r2SCAN+rVV10 gives an Im-3m Nb (100)/I41/amd ThSiO4 (110) junction, coincidence cell 3 (remark: this method failed a lab check: work of separation) an interface separation energy of 1.62 J/m2.
r2SCAN+rVV10 predicts that an Ama2 Sr2SnS4 (100)/Pn-3m Cu2O (110) junction has an interface separation energy of 1.07 J/m2, a shortest interatomic distance across the interface of 2.14 Å and an interface dipole barrier of -2.46 eV.
r2SCAN+rVV10 with HSE06 band edges predicts that a R-3m YOF (0001)/R-3m SnSb2Te4 (0001) junction has a valence-band edge of the film above that of the substrate of -2.74 eV and a conduction-band edge of the film above that of the substrate of 3.70 eV.
DFT-r2SCAN predicts that Co3Ti/amorphous SiO2 (remark: a learned potential made the glass) has an effective work function of 4.10 eV, a Φm of the separated electrode of 3.86 eV and a work of separation with slabs frozen at the interface geometry of 1.98 J/m2.
r2SCAN+rVV10 gives a P63/mmc MoS2 (0001)/P63/mmc WS2 (0001) junction, coincidence cell 2 an interface separation energy of 0.320 J/m2, a shortest interatomic distance across the interface of 3.36 Å and an interface dipole barrier of 0.0244 eV.
r2SCAN+rVV10 gives an Im-3m Na (100)/P4/nmm ZrSiSe (001) junction an interface separation energy of 0.782 J/m2, a shortest interatomic distance across the interface of 2.81 Å and a CPD of -2.28 eV.
r2SCAN+rVV10 predicts that Fm-3m Rb2Se(110) on Fd-3m MgAl2O4(110) has an interface separation energy of 0.856 J/m2, a shortest interatomic distance across the interface of 2.55 Å and an interface dipole barrier of -2.29 eV.
r2SCAN+rVV10 with HSE06 band edges predicts that a P-4m2 HgCdTe2 (001) [zincblende (100)]/Fm-3m PbPo (100) junction has a valence-band edge of the film above that of the substrate of -0.616 eV and a conduction-band edge of the film above that of the substrate of -0.325 eV.
r2SCAN+rVV10 predicts that an Im-3m Fe (110)/F-43m CdS (110) junction has a shortest interatomic distance across the interface of 2.32 Å and an interface dipole barrier of 0.404 eV.
r2SCAN+rVV10 with HSE06 band edges gives a C2/m BiSe2 (10-1)/P-3m1 CaZn2P2 (0001) junction a valence-band edge of the film above that of the substrate of -0.893 eV and a conduction-band edge of the film above that of the substrate of -1.45 eV.
HSE06 with r2SCAN's spin-orbit shift predicts that a bilayer with SnS2 on top of PtTeS has a calculated bandgap of the bottom layer of 1.23 eV and a calculated bandgap of the top layer of 2.46 eV.
r2SCAN+rVV10 with HSE06 band edges predicts that a Fm-3m K2Te (110)/Pnma La2TiO5 (100) junction has a valence-band edge of the film above that of the substrate of 2.09 eV and a conduction-band edge of the film above that of the substrate of -0.226 eV.
r2SCAN+rVV10 predicts that a Pnma TcP3 (100)/P63/mmc MoTe2 (0001) junction has an interface separation energy of 0.472 J/m2, a shortest interatomic distance across the interface of 3.14 Å and an interface dipole barrier of 0.435 eV.
r2SCAN+rVV10 gives a Cmcm Nb2B3 (010)/P63mc CdSe (11-20) junction (remark: this method failed a lab check: work of separation) an interface separation energy of 1.96 J/m2.
r2SCAN+rVV10 gives a R-3m BaSiF6 (10-10)/Fddd InOF (011) junction an interface separation energy of 0.599 J/m2, a shortest interatomic distance across the interface of 2.26 Å and an interface dipole barrier of 0.221 eV.
HSE06 with spin–orbit coupling gives the GaSb0.5P0.5/Mg0.875Zn0.125S heterojunction on a (110) GaAs substrate (remark: this method failed a lab check: barrier for electrons) a conduction-band edge of the second layer above that of the first layer of 0.322 eV.
r2SCAN+rVV10 predicts that a P63/mmc La (0001)/I-42d AgAlTe2 (101) junction has a shortest interatomic distance across the interface of 2.99 Å and an interface dipole barrier of -0.791 eV.
r2SCAN+rVV10 predicts that a P42/mnm NiF2 (100)/P42/nmc ZrO2 (100) junction has an interface separation energy of 1.08 J/m2, a shortest interatomic distance across the interface of 1.90 Å and an interface dipole barrier of 2.31 eV.
r2SCAN+rVV10 predicts that a Fm-3m Ag (100)/Fm-3m BaO (100) junction has a shortest interatomic distance across the interface of 2.80 Å and an interface dipole barrier of 1.99 eV.
a dielectric-dependent hybrid with spin–orbit coupling gives the BiY0.75Al0.25O3/KTaO3 heterojunction on a (001) LaScO3 substrate (remark: this method failed a lab check: barrier for electrons) a conduction-band edge of the second layer above that of the first layer of -0.716 eV.
r2SCAN with HSE06 band edges predicts that Sr on an InP (001) substrate (remark: this method failed a lab check: a barrier's change between two contacts on one III–V crystal; this method failed a lab check: a barrier's change between two nitrides or other such compounds on Si or Ge) has a barrier height ΦBn of 0.0148 eV and a barrier height ΦBp of 1.32 eV.
r2SCAN+rVV10 with HSE06 band edges gives a film of Fm-3m Rh (111) on P63/mmc MoS2 (0001) (remark: this method failed a lab check: a barrier's change between two metals on one substrate) a barrier height ΦBn of 0.684 eV and a barrier height ΦBp of 0.762 eV.
r2SCAN+rVV10 predicts that Fd-3m SrPd2(111) on P6422 TaSi2(0001) has an interface separation energy of 2.55 J/m2, a shortest interatomic distance across the interface of 2.40 Å and a CPD of -1.33 eV.
r2SCAN+rVV10 with HSE06 band edges predicts that I4/mcm CuAl2(211) on P63/mmc TlInS2(0001) (remark: this method failed a lab check: a barrier's change between two metals on one substrate) has a barrier height ΦBn of 0.0267 eV and a barrier height ΦBp of 0.757 eV.
r2SCAN+rVV10 predicts that a Pnma Co2Si (100)/P63mc CdS (11-20) junction (remark: this method failed a lab check: work of separation) has an interface separation energy of 2.17 J/m2.
r2SCAN+rVV10 predicts that a P63/mmc Ti (0001)/Pbcn MgNb2O6 (100) junction has a shortest interatomic distance across the interface of 2.06 Å and an interface dipole barrier of 2.68 eV.
r2SCAN+rVV10 predicts that a Fm-3m Al (111)/P4132 Mo3Al2C (100) junction, coincidence cell 3 has an interface separation energy of 3.43 J/m2, a shortest interatomic distance across the interface of 1.97 Å and a CPD of -0.231 eV.
r2SCAN+rVV10 gives a Pm-3m ScAl3 (100)/P-42m AgIn5Se8 (001) junction (remark: this method failed a lab check: work of separation) an interface separation energy of 1.26 J/m2.
r2SCAN+rVV10 with HSE06 band edges gives a film of Pnma NiSi (111) on Fm-3m SnF3 (100) (remark: this method failed a lab check: a barrier's change between two metals on one substrate) a barrier height ΦBn of 1.56 eV and a barrier height ΦBp of 2.41 eV.
r2SCAN+rVV10 gives R-3m Bi(01-12) on Fm-3m Rh2P(111), fit 3 an interface separation energy of 1.68 J/m2, a shortest interatomic distance across the interface of 2.75 Å and a CPD of -0.620 eV.
r2SCAN+rVV10 with HSE06 band edges predicts that a P42/mnm Bi2MgO6 (100)/P42/mnm SnO2 (100) junction has a valence-band edge of the film above that of the substrate of -0.0394 eV and a conduction-band edge of the film above that of the substrate of -1.82 eV.
r2SCAN+rVV10 predicts that a P21/c XeF4 (10-2)/P42/mnm SnO2 (100) junction has an interface separation energy of 1.04 J/m2, a shortest interatomic distance across the interface of 1.93 Å and an interface dipole barrier of 0.198 eV.